With HSE06, as a correction to r2SCAN, we obtain for chalcopyrite GaCuTe<sub>2</sub>(102) surface (I-42d) an IP_HSE06 of 5.13 eV and an EA (HSE06) of 3.81 eV.
With r²SCAN, we obtain for K3TiS3 (22-1) (C2/m) an E<sub>surf</sub> of 0.3 J/m2.
With r²SCAN, we obtain for OsW<sub>2</sub>B<sub>2</sub>(210) surface (Pnnm) a WF of 5.0 eV.
With a hydrogen-like model (on r2SCAN's band mass), we obtain for a Cu<sub>i</sub> center in orthorhombic InAgS<sub>2</sub> (remark: a hydrogen-like estimate) a DD-RSH-CAM donor transition level below the conduction band minimum of 0.02 eV and a min(E<sub>T</sub> − E<sub>V</sub>, E<sub>C</sub> − E<sub>T</sub>) for the deepest defect level in DD-RSH-CAM of 0.02 eV.
Calculations on Al<sub>2</sub>Te<sub>2</sub>Se(110) surface (Imm2) with the study of adsorption in HSE06+D4 (starting from r2SCAN+rVV10's structures) yield an energy of adsorption of CO from the D4-corrected HSE06 hybrid functional of -0.73 eV.
With r²SCAN, we obtain for Ca4CdO5 (I4/m) a heat of formation of -2.8 eV per atom.
Calculations on a Mn<sub>Mg</sub> center in GaMg<sub>2</sub>SbN<sub>4</sub> (Pmn2<sub>1</sub>) with r2SCAN, against HSE06's band edges yield a donor ionization energy ΔE<sub>D</sub> from the conduction band edge of 1.23 eV and a depth of the defect's deepest level from the nearer band edge of 1.23 eV.
With HSE06, we obtain for InSbTe<sub>3</sub> (R3m) a theoretical smallest direct band-gap energy E<sub>g</sub>,dir of 0.87 eV.
With r2SCAN+rVV10, we obtain for a neutral v<sub>Te</sub> center in Sc<sub>5</sub>SbTe<sub>4</sub> (I4/m) (Te-rich conditions) a defect formation energy of 3.1 eV.
Calculations on IrAgF<sub>6</sub> (R-3) with HSE06 yield a theoretical band-gap energy of 1.4 eV.
Calculations on Ti2Ga5 (P4/mbm) with r²SCAN yield a heat of formation of -0.4 eV per atom.
With an independent-particle absorption spectrum (r2SCAN, shifted to G0W0's gap), we obtain for monoclinic wolframite NbScO<sub>4</sub> (gap: G0W0, wavelength: 589, thickness: 500) a theoretical absorption onset relative to the band gap of 0.10 eV, a n(589 nm) of 2.17 and a birefringence at 589 nm of 0.111.
Calculations on Zn<sub>2</sub>GeO<sub>4</sub>(011) surface (Pnma) with r²SCAN yield an E<sub>surf</sub> of 0.8 J/m2.
With r²SCAN, we obtain for ordered Ba<sub>0.5</sub>Sr<sub>0.5</sub>La<sub>4</sub>Si<sub>3</sub>O<sub>13</sub>(0001) surface (P3) (remark: may be polar) an E<sub>surf</sub> of 1.7 J/m2.
With r²SCAN, we obtain for Sc<sub>2</sub>YS<sub>4</sub> (Cmcm) a theoretical density of 3.59 g/cc, a ΔE vs. competing phases of 19 meV atom⁻¹, an energy of cohesion of 5.70 eV per atom and an electronic DOS g(E<sub>F</sub>) of 0.41 per eV per atom.
Experiment gives HfSe2 (P-3m1) a band gap of 1.13 eV (n-type). Calculations on HfSe<sub>2</sub> (P-3m1) (start: r²SCAN) with GW (G₀W₀@r2SCAN) yield a theoretical band-gap energy of 1.1 eV.